Simulation summary

According to DFT-r2SCAN, a Zn atom (bonded to 4 O; 2.80 Å from the defect) at an O vacancy (charge +2; the missing O was bonded to 1 In, 1 Ga and 2 Zn; nearest metals In at 2.2 Å, Zn at 2.6 Å, Zn at 2.8 Å, Ga at 2.9 Å and Zn at 3.0 Å) in amorphous phase of In-Ga-Zn-O with 5:1:6 cation stoichiometry (remark: such values missed their lab check; a learned potential made the glass; the structure isn't a minimum in HSE06) has an electric quadrupole interaction constant C_Q(⁶⁷Zn) of 29.9 MHz and a quadrupole asymmetry parameter η of 0.66.
At the HSE06 on r²SCAN geometries level, an O atom (bonded to 2 Ga and 1 Zn; 3.46 Å from the defect) at an O vacancy holding two H (charge 0; as two H on metals; the missing O was bonded to 3 Ga; nearest metals Ga at 1.8 Å, Ga at 2.0 Å, Ga at 2.4 Å, Ga at 2.8 Å and Zn at 3.2 Å) in amorphous phase of In-Ga-Zn-O with 1:4:1 cation stoichiometry (remark: such values missed their lab check; a learned potential made the glass) shows a C_Q (e²qQ/h) of ¹⁷O of 5.18 MHz.
According to scalar-relativistic r²SCAN, the H + Ru system (two neutral atoms in free space) (best candidate found for the electronic ground state) has a ΔE from the lowest to the next-lowest electronic configuration found at R = 0.25 Å of 0.05 eV, a ΔE from the lowest to the next-lowest electronic configuration found at R = 0.3 Å of 0.15 eV, a ΔE from the lowest to the next-lowest electronic configuration found at R = 0.35 Å of 0.35 eV, a ΔE from the lowest to the next-lowest electronic configuration found at R = 0.4 Å of 0.52 eV, a ΔE from the lowest to the next-lowest electronic configuration found at R = 0.45 Å of 0.65 eV and a ΔE from the lowest to the next-lowest electronic configuration found at R = 0.5 Å of 0.74 eV.
At the HSE06-D3//r²SCAN+rVV10 level, tBuOH adsorbed on bare α-Al2O3(0001) (coverage 0.73 per nm², intact) shows an adsorption energy (negative if bound) of -1.93 eV.
According to r²SCAN+rVV10, the band of the antisymmetric stretch of H bonded to two Si (one mode per cell) at the reacting site after the step Si2H6(g) → Si2H5* + H* (at the two atoms of one dimer (bare Si and bare Si)) on clean Si0.75Ge0.25(001)-2×1 (2.4 nm² cell) (remark: not checked against measurements; this method's intensities are noisy on Si and Ge, and weak ones by twofold or more; the product may have lower forms) has an IR intensity per cell from the dynamic dipole normal to the surface of 96 km/mol.
According to r²SCAN+rVV10//rev-vdW-DF2, the reaction CH2CHCH(CH2)O* → CH2CH(O)CHCH* + H* on Mo(110) (remark: the same calculation in rev-vdW-DF2 missed its lab check) has an activation barrier relative to the adsorbed reactant of 0.43 eV.
According to r²SCAN+rVV10, the (110) 180° domain wall in orthorhombic Pca21 Hf<sub>0.5</sub>Zr<sub>0.5</sub>O<sub>2</sub> (with the tetragonal pattern reversed and the polar layers in register, cations ordered in planes that alternate along c) (remark: not checked against measurements) has a domain wall formation energy per unit area of 163.5 mJ/m², an areal energy barrier for the whole domain wall to move by one step, oxygen not leaving its cation tetrahedron of 610.6 mJ/m², a 0 K critical field E<sub>c</sub> for uniform domain wall translation without oxygen leaving its cation tetrahedron of 40 MV/cm, a change in polarization across the wall, with oxygen staying in its cation tetrahedron of 107.8 μC/cm² and an expansion perpendicular to the domain wall of -7 pm.
At the rev-vdW-DF2//r²SCAN+rVV10 level, the reaction SbCl3(g) → SbCl2* + Cl* (dissociative adsorption) at two bonded surface atoms (bare Si and bare Si) on otherwise H-terminated Si(110) (periodic surface cell, 1.25 nm²) (remark: not checked against measurements) shows an energy of the product relative to the separated reactants of -2.67 eV.
At the DFT (LDA) level, Mg and Ti co-doped wurtzite AlN (16.7% and 16.7% of cation sites, respectively) ((0001) film, +2% biaxial strain, one Al<sub>32</sub>Mg<sub>8</sub>Ti<sub>8</sub>N<sub>48</sub> SQS) (remark: not checked against measurements) shows an a lattice parameter of 3.232 Å and a lattice parameter c of 4.838 Å.
At the optB88-vdW//rev-vdW-DF2 level, SiBr<sub>2</sub>N(CH<sub>3</sub>)<sub>2</sub> adsorbed on the Si-terminated HfSi(210) surface (b < c < a) (remark: the same calculation in rev-vdW-DF2 missed its lab check; a bond is so stretched that an adsorbate may be little more than its pieces; some starts fell apart, so it may be short-lived) shows a formation energy against CH<sub>4</sub>(g), NH<sub>3</sub>(g), SiH<sub>4</sub>(g), HBr(g) and H<sub>2</sub>(g) of -2.18 eV.
At the r²SCAN-D4//ωB97X-D3(BJ) level, the gas-phase dissociative electron attachment e⁻ + CHF2CH2 → CH2=CF2 + H⁻ (parent molecule: 2,2-difluoroethyl radical) (remark: not checked against measurements) shows a thermodynamic threshold energy at 0 K of 0.96 eV.
At the PBE0-D3(BJ) level, the gas-phase reaction Te(vinyl)Cl → TeCl + vinyl (remark: not checked against measurements; spin-orbit coupling is treated only roughly) shows a ΔH<sub>diss</sub>(298 K) of the bond of 253.8 kJ/mol and a reaction entropy ΔS<sub>r</sub> (298 K, 1 bar) of 158 J/(mol K).